TASK run on Ga₂ScN₃ (space group I4̄m2, no. 119) finished: directionally averaged hole effective mass (harmonic mean) = 0.752 m0